First-principles data

Task: estimate the ωB97M-V//r2SCAN+rVV10 result for the ligand transfer F* + AlCl(CH3)2 → Cl* + AlF(CH3)2, which hands Cl to a top Zn atom (originally bonded to 5 F; already with 1 Cl in place of as many F) on ZnF₂(110) surface (1.65 nm² cell) (remark: not checked against measurements; other bonds change too).
Answer: reaction energy from the separated reactants to the adsorbed products, before desorption -1.78 eV

Task: estimate the HSE06-D3(BJ)//r2SCAN+rVV10 result for the reaction SiH3(g) + H* → SiH4(g) (abstraction by a radical) at a surface Si atom that is rebonded to a step on H-passivated Si(001)-(2×1) with rebonded SB step edges (4.73 nm² cell) (remark: not checked against measurements).
Answer: reaction energy ΔE, separated reactants → separated products -0.54 eV, reaction energy from separated reactants to adsorbed products, before desorption -0.89 eV and desorption energy of the gaseous product 0.35 eV

Task: estimate the optB88-vdW//rev-vdW-DF2 result for the reaction RuHCl3* → RuCl3* + H* on Al/Ru-terminated RuAl(110) (remark: this method puts whole depositions too far uphill).
Answer: surface reaction energy ΔE, each adsorbate in its own cell 0.22 eV

Task: estimate the rev-vdW-DF2 result for the cleavage of CH₃CH₂OH* into CH₃CH₂O* and H* on the (111) face of rhodium predosed with 2.5 Me-amd per square nanometre (1.57 nm² cell, Me-amd: N,N'-dimethylacetamidinate) (remark: not checked against measurements).
Answer: surface reaction energy ΔE, each adsorbate in its own cell -0.10 eV

Task: estimate the rev-vdW-DF2//r2SCAN+rVV10 result for the reaction O-H* + O-Zr(NMe2)3* → (O)2Zr(NMe2)2* + HNMe2 (later ligand exchange; following O-H* + Zr(NMe2)4 → O-Zr(NMe2)3* + HNMe2; the grafted Zr is bonded to two O and one OH of the surface) on monoclinic HfO₂(001) bearing 7.6 bridging OH per nm² (hydroxylated) (1.06 nm² cell) (remark: not checked against measurements).
Answer: ΔE_rxn (to separated products) 0.40 eV, reaction energy to the bound products, pre-desorption -0.73 eV and desorption energy of the gas-phase product 1.13 eV

Task: estimate the rev-vdW-DF2 result for CH₃CH₂OH(ads) → CH₃CHOH(ads) + H(ads) on Ru(0001) at a CH₂CHCHCH₂ precoverage of 2.0 nm⁻² (1.02 nm² cell) (remark: not checked against measurements).
Answer: surface reaction energy ΔE, each adsorbate in its own cell -0.20 eV

Task: estimate the r2SCAN on r2SCAN+rVV10 geometries result for the reaction Si-H + HBr → Si-Br + H2 of one molecule with one Si-H bond in a-SiCN:H with 21 at.% H (modeled as Si₄₆N₃₂C₂₆H₂₈) (at one 1.49 Å bond picked for a low transition state, with the attacked Si bonded to H at 1.49, N at 1.77, C at 2.01 and C at 2.08 Å, and the leaving H to 1 Si) (remark: the same calculation in r2SCAN+rVV10 missed its lab check on reaction energies; the glass is a bond-switching model; this glass's gap and easiest reactions may be those of defects; the molecule splits at another bond first).
Answer: reaction energy (relative to the gas-phase molecule and pristine glass, by-product in the gas phase, negative if exothermic) -0.50 eV

Q: What does r2SCAN+rVV10 give for the reaction Si-N + H2 → Si-H + H-N of one molecule with one Si-N bond in amorphous phase of Si₄O₅N₂ (at one 1.71 Å bond picked as typical, with the attacked Si bonded to 1 O and 3 N, and the leaving N to 3 Si at angles of 113° and 119° to the bond) (remark: this method missed its lab check on reaction energies; a learned potential made the glass; the attacked bond doesn't fully break)?
A: The overall reaction energy from the free gas molecule and guest-free glass to the product (negative if downhill) is 1.91 eV.

Q: What does RPBE//rev-vdW-DF2 give for the reaction Ta(CH3O)5* → Ta(CH3O)4* + CH3O* on N-terminated ε-TaN(10-11) (remark: this method puts whole depositions too far uphill)?
A: The surface reaction energy ΔE, each adsorbate in its own cell is -1.18 eV.

Task: estimate the rev-vdW-DF2 result for the reaction CHOH* → HCO* + H* on Al-terminated NiAl(100) (remark: not checked against measurements).
Answer: surface reaction energy ΔE, each adsorbate in its own cell -1.50 eV

Q: What does optB88-vdW//rev-vdW-DF2 give for the reaction CH₂CHCH₂* + O* → CH₂CHCH* + OH* on the Pt(111) surface (remark: not checked against measurements)?
A: The surface reaction energy ΔE, each adsorbate in its own cell is 0.22 eV.

Q: What does RPBE//rev-vdW-DF2 give for the reaction Ti(CH2)(CH3)Cp2* → Ti(CH3)Cp2* + CH2* on Si/Ti-terminated C54-TiSi2(131) (axes a < b < c) (remark: this method puts whole depositions too far uphill; an adsorbate's ring lies on the surface, and has nearly left its metal)?
A: The surface reaction energy ΔE, each adsorbate in its own cell is -1.41 eV.

Task: estimate the RPBE//rev-vdW-DF2 result for the reaction Cu(CH3NC(CH2)NCH3)* → Cu* + CH3NC(CH2)NCH3* on Al/Cu-terminated θ-CuAl2(101) (remark: this method puts whole depositions too far uphill).
Answer: surface reaction energy ΔE, each adsorbate in its own cell -0.10 eV

Q: What does rev-vdW-DF2 give for SiClCH₂CHCH₂(a) → SiCH₂CHCH₂(a) + Cl(a) on CoSi₂(110)-Co/Si (remark: not checked against measurements; the surface itself rearranges)?
A: The surface reaction energy ΔE, each adsorbate in its own cell is 0.27 eV.

Q: What does rev-vdW-DF2//r2SCAN+rVV10 give for the etch step (*GeCl)(*Si)2SiCl + H(g) → Si-H-Si, with the radical bridging the two atoms whose bond has parted (H• breaking the Si-Si back bond) on Si0.5Ge0.5(100)-(2×1), with one Cl on each dimer atom (at a site where one Si atom starts bonded to Cl at 2.05, Si at 2.35, Si at 2.36, Ge at 2.47 Å, 1.22 nm² cell) (remark: not checked against measurements; its electronic state is in doubt; one random arrangement of the alloy)?
A: The energy of reaction, separated reactants to product is -0.78 eV.

Q: What does ωB97M-V//r2SCAN+rVV10 give for the etch step *Ga + *AsH2 + HBr(g) → *Ga-Br + AsH3(g) (HBr turning AsH2 into AsH3; once the site has reacted with 1 HBr) on GaAs(110) with Ga–OH and As–H termination, one ligand per top-layer atom (1.35 nm² cell) (remark: not checked against measurements; other bonds change too; the surface is metastable, as it has a lower form)?
A: The ΔE (separated reactants → separated products, best site) is -0.45 eV.

Q: What does optB88-vdW//rev-vdW-DF2 give for the reaction Hf(NH3)Cl4* → Hf(NH3)Cl3* + Cl* on Hf/N-terminated HfN(100) (remark: this method puts whole depositions too far uphill)?
A: The surface reaction energy ΔE, each adsorbate in its own cell is 0.70 eV.

Task: estimate the r2SCAN+rVV10//rev-vdW-DF2 result for the reaction SiH3CH3* → SiH2CH3* + H* on Ni/Si-terminated NiSi(111) precovered with 1.9 (EtCp) per nm² (1.54 nm² cell) (remark: not checked against measurements).
Answer: surface reaction energy ΔE, each adsorbate in its own cell -1.31 eV

Task: estimate the RPBE//r2SCAN+rVV10 result for the etch step *TaBr4 + *Br → TaBr5(g) (the Ta is an adatom, and takes Br from the terrace) on Ta(110) with 0.8 Br per nm² on its terrace (1.23 nm² cell) (remark: not checked against measurements).
Answer: E_rxn to the isolated products 3.96 eV

Q: What does rev-vdW-DF2 on r2SCAN+rVV10 geometries give for the reaction Ga-O + HBr → Ga-Br + H-O of one molecule with one Ga-O bond in amorphous phase of Ga₂O₃ (lowest found in a search over such bonds) (remark: the same calculation in r2SCAN+rVV10 missed its lab check on reaction energies; a learned potential made the glass; the search is unsure in glasses with a metal; the attacked bond doesn't fully break)?
A: The overall reaction energy from the free gas molecule and guest-free glass to the product (negative if downhill) is -1.33 eV.

Task: estimate the r2SCAN on r2SCAN+rVV10 geometries result for the reaction Si-O + NH3 → Si-NH2 + H-O of one molecule with one Si-O bond in amorphous Y2Si2O7 (lowest found in a search over such bonds) (remark: the same calculation in r2SCAN+rVV10 missed its lab check on reaction energies; a learned potential made the glass; the search is unsure in glasses with a metal).
Answer: overall reaction energy from the free gas molecule and guest-free glass to the product (negative if downhill) 0.30 eV

Task: estimate the r2SCAN+rVV10//rev-vdW-DF2 result for the reaction Ti(N(CH₃)₂)2(NH₃)Cl₂* → Ti(N(CH₃)₂)2(NH₂)Cl₂* + H* on N/Ti-terminated TiN(100) (remark: this method puts whole depositions too far uphill).
Answer: surface reaction energy ΔE, each adsorbate in its own cell 0.23 eV

Q: What does r2SCAN on r2SCAN+rVV10 geometries give for the reaction Al-N + HCl → Al-Cl + H-N of one molecule with one Al-N bond in amorphous Al3O3N (at one 1.87 Å bond picked for a low transition state, with the attacked Al bonded to 2 O and 2 N, and the leaving N to 4 Al at angles of 82°, 110° and 156° to the bond) (remark: the same calculation in r2SCAN+rVV10 missed its lab check on reaction energies; a learned potential made the glass; other bonds change too; the search is unsure in glasses with a metal; the molecule falls apart with no barrier)?
A: The overall reaction energy from the free gas molecule and guest-free glass to the product (negative if downhill) is 0.59 eV.

Task: estimate the RPBE//r2SCAN+rVV10 result for the reaction Cl(g) + H* → HCl(g) (abstraction by a radical) at a surface Ge atom on Ge(001)-(2×1)-H surface (2.56 nm² cell) (remark: not checked against measurements; the path is probably at a poor site).
Answer: reaction energy ΔE, separated reactants → separated products -1.54 eV, reaction energy from separated reactants to adsorbed products, before desorption -1.44 eV and desorption energy of the gaseous product -0.09 eV

Task: estimate the RPBE//rev-vdW-DF2 result for the dissociation of Si₃H₈* into SiH₃SiH₂SiH₂* and H* on the Si-terminated (112) surface of tetragonal WSi₂ precovered with 14.5 Si/nm² (1.24 nm² cell) (remark: not checked against measurements; the surface itself rearranges; the layer rearranges into a lower form than its reference; an adsorbed state may be short-lived; the search may have missed a lower arrangement of the layer).
Answer: surface reaction energy ΔE, each adsorbate in its own cell -1.08 eV

Q: What does PBE0-D3(BJ) on r2SCAN+rVV10 geometries give for the reaction La-O + HCl → La-Cl + H-O of one molecule with one La-O bond in amorphous phase of La₂O₃ (lowest found in a search over such bonds) (remark: the same calculation in r2SCAN+rVV10 missed its lab check on reaction energies; a learned potential made the glass; the search is unsure in glasses with a metal; the attacked bond doesn't fully break)?
A: The overall reaction energy from the free gas molecule and guest-free glass to the product (negative if downhill) is -3.01 eV.

Task: estimate the r2SCAN+rVV10//rev-vdW-DF2 result for the reaction Al(CH₃)₂ClI* → Al(CH₃)₂Cl* + I* on Al-terminated D023-ZrAl₃(110) (remark: this method puts whole depositions too far uphill).
Answer: surface reaction energy ΔE, each adsorbate in its own cell -0.68 eV

Q: What does rev-vdW-DF2//r2SCAN+rVV10 give for the etch step (*Ge)2(*GeI)GeI + H(g) → Ge-H-Ge, with the radical bridging the two atoms whose bond has parted (H• breaking the Ge-Ge dimer bond) on mono-I-terminated Ge(100)-(2×1) (one I bonded to each dimer atom) (1.28 nm² cell) (remark: not checked against measurements; its electronic state is in doubt)?
A: The energy of reaction, separated reactants to product is -1.43 eV.

Task: estimate the HSE06-D3(BJ)//r2SCAN+rVV10 result for the reaction H* + H* → H2(g) (recombinative desorption) at two bonded surface atoms (Ga-H and N-H) on (101̄0)-oriented GaN with an otherwise clean surface and −1.5% in-plane biaxial strain (1.28 nm² cell) (remark: not checked against measurements).
Answer: energy of reaction to the separated products 2.06 eV, E_rxn, adsorbed final state, no desorption 1.86 eV and desorption energy of the gaseous product 0.20 eV

Task: estimate the RPBE//rev-vdW-DF2 result for the reaction Ir(EtCp)(cod)* + H* → Ir(cod)* + EtCpH* on Ir(211) (EtCpH: 1-ethylcyclopentadiene, cod: 1,5-cyclooctadiene) (remark: this method puts whole depositions too far uphill; an adsorbate's ring lies on the surface, and has nearly left its metal).
Answer: surface reaction energy ΔE, each adsorbate in its own cell -2.36 eV

Task: estimate the r2SCAN+rVV10 result for the etch step *OH + *OH → *O + H2O(g) (H2O forming from OH and a neighbouring OH; once the site has reacted with 2 HBr) on clean NiO(100) (1.38 nm² cell) (remark: not checked against measurements; no Hubbard U; the initial surface may have a lower form).
Answer: energy of reaction to the adsorbed products, desorption energy not included 1.28 eV

Task: estimate the r2SCAN+rVV10//rev-vdW-DF2 result for the surface step SiN(CH₃)₂* + H* → HN(CH₃)₂* + Si* on Si-terminated HfSi(210) (axes b < c < a) (remark: not checked against measurements).
Answer: surface reaction energy ΔE, each adsorbate in its own cell -0.19 eV